Calculations on a (010) slab of MgBi$_{2}$O$_{4}$ (space group C2/m) (8.4 Å film) with TASK yield an electron affinity of 1.79 eV. Calculations on a (100) slab of Rb$_{2}$PbO$_{3}$ (space group Pnma) (9.1 Å film) with r2SCAN yield an electron affinity of 3.70 eV. Calculations on a (11$\bar{2}$0) slab of Ac$_{2}$S$_{2}$Te (space group P$\bar{3}$m1) (7.3 Å film) with HISS yield an electron affinity of 2.20 eV. Calculations on an ultrathin sheet of Bi$_{2}$SbGaTe$_{6}$ (space group Pm) (1 layer) with rVV10 yield an electron affinity of 5.07 eV. Calculations on a (001) slab of Mg$_{4}$VO$_{5}$ (space group I4/m) (4.2 Å film) with r²SCAN+D3(BJ)-ATM (remark: not the ground state) yield an electron affinity of 1.63 eV. Calculations on a (010) slab of InGaSb$_{2}$ (space group Pmn2$_{1}$) (18.0 Å film) with HSEsol yield an electron affinity of 3.98 eV. Calculations on the (110) surface of Al2CS (space group I-42d) (8.9 Å film) with HSE06 yield an electron affinity of 3.75 eV. With r²SCAN+rVV10, we obtain for a substitutional silicon impurity at the carbon site in a sheet of CoC$_{4}$N$_{2}$H$_{4}$Cl$_{2}$ (1 in 8) (remark: doubtful) an electron affinity of 4.26 eV. With PBEsol, we obtain for a (010) slab of Tl$_{2}$HfSe$_{3}$ (space group P2$_{1}$/m) (7.9 Å film) an electron affinity of 3.60 eV. With PBEsol, we obtain for a (11$\bar{2}$0) slab of Pb$_{2}$CdSTe$_{2}$ (space group P$\bar{3}$m1) (6.5 Å film) an electron affinity of 4.15 eV. Calculations on an ultrathin sheet of germanium phosphide (space group R$\bar{3}$m) (1 layer) with optB86b-vdW yield an electron affinity of 4.58 eV. Calculations on the (100) surface of LaCoN3 (space group P-1) (16.2 Å film) with HISS+SOC yield an electron affinity of 1.65 eV.